{"formula": "gaseous InH2(PH3)", "case": "name: dihydrido(phosphine)indium", "xc": "ωB97M-V//ωB97X-D3(BJ)", "In(5p) character of the hole left by vertical ionisation [%]": 54, "In(5s) character of the hole left by vertical ionisation [%]": 19, "H(1s) character of the hole left by vertical ionisation [%]": 16, "vacated-MO fraction outside the free atoms' occupied AO shells (vertical ionization) [%]": 8, "rms radius of the hole orbital for vertical ionization [Å]": 2.0}